Calculated properties

AcScPd2Ga2 [P-3m1, trigonal] was studied in DFT-r2SCAN, where its reflectivity (450 nm) equals 43 %, its reflectivity (550 nm) equals 42 %, its reflectivity (633 nm) equals 48 % and its reflectivity (650 nm) equals 52 %.
Within DFT-r2SCAN, NaAuIn2 [Cmcm, orthorhombic] is found to have a reflectivity (450 nm) of 60 %, a reflectivity (550 nm) of 61 %, a reflectivity (633 nm) of 63 % and a reflectivity (650 nm) of 64 %.
Within DFT-r2SCAN, GdRu2SiC [Cmcm] is found to have a reflectivity (450 nm) of 47 %, a reflectivity (550 nm) of 48 %, a reflectivity (633 nm) of 50 % and a reflectivity (650 nm) of 50 %.
Zr2Ni2Al [P4/mbm, tetragonal] was studied in DFT-r2SCAN, where its reflectivity (450 nm) equals 53 %, its reflectivity (550 nm) equals 56 %, its reflectivity (633 nm) equals 54 % and its reflectivity (650 nm) equals 55 %.
Within DFT-r2SCAN, BaSr2CaPd [P4/mmm, tetragonal] is found to have a reflectivity (450 nm) of 47 %, a reflectivity (550 nm) of 50 %, a reflectivity (633 nm) of 53 % and a reflectivity (650 nm) of 54 %.
Within DFT-r2SCAN, SrOs4Sb12 [Im-3] is found to have a reflectivity (450 nm) of 50 %, a reflectivity (550 nm) of 49 %, a reflectivity (633 nm) of 47 % and a reflectivity (650 nm) of 45 %.
Within DFT-r2SCAN, Y3Au2Ga9 [Immm, orthorhombic] is found to have a reflectivity (450 nm) of 59 %, a reflectivity (550 nm) of 61 %, a reflectivity (633 nm) of 60 % and a reflectivity (650 nm) of 59 %.
KCu4S3 [P4/mmm, tetragonal] was studied in DFT-r2SCAN, where its reflectivity (450 nm) equals 17 %, its reflectivity (550 nm) equals 21 %, its reflectivity (633 nm) equals 15 % and its reflectivity (650 nm) equals 13 %.
CuMg6CoO8 [P4/mmm] was studied in r²SCAN+U, where its reflectivity (450 nm) equals 6 %, its reflectivity (550 nm) equals 6 %, its reflectivity (633 nm) equals 10 % and its reflectivity (650 nm) equals 11 %.
Li2AgAl2 [R-3m, rhombohedral] was studied in DFT-r2SCAN, where its reflectivity (450 nm) equals 56 %, its reflectivity (550 nm) equals 57 %, its reflectivity (633 nm) equals 55 % and its reflectivity (650 nm) equals 54 %.
ordered Ba0.5Ca0.5Au2Sn [R-3m, rhombohedral] was studied in DFT-r2SCAN, where its reflectivity (450 nm) equals 62 %, its reflectivity (550 nm) equals 66 %, its reflectivity (633 nm) equals 70 % and its reflectivity (650 nm) equals 69 %.
BaNi2Sn2 [P4/nmm] was studied in DFT-r2SCAN, where its reflectivity (450 nm) equals 37 %, its reflectivity (550 nm) equals 44 %, its reflectivity (633 nm) equals 53 % and its reflectivity (650 nm) equals 54 %.
SrCuZn2 [R-3m, rhombohedral] was studied in DFT-r2SCAN, where its reflectivity (450 nm) equals 59 %, its reflectivity (550 nm) equals 65 %, its reflectivity (633 nm) equals 64 % and its reflectivity (650 nm) equals 66 %.
Within DFT-r2SCAN, PdAu3Ga2 [C2/m, monoclinic] is found to have a reflectivity (450 nm) of 58 %, a reflectivity (550 nm) of 68 %, a reflectivity (633 nm) of 72 % and a reflectivity (650 nm) of 73 %.
Mg2Pd2Au7 [Immm, orthorhombic] was studied in DFT-r2SCAN, where its reflectivity (450 nm) equals 54 %, its reflectivity (550 nm) equals 56 %, its reflectivity (633 nm) equals 62 % and its reflectivity (650 nm) equals 63 %.
Ba2CaSn2 [C2/m] was studied in DFT-r2SCAN, where its reflectivity (450 nm) equals 47 %, its reflectivity (550 nm) equals 48 %, its reflectivity (633 nm) equals 46 % and its reflectivity (650 nm) equals 45 %.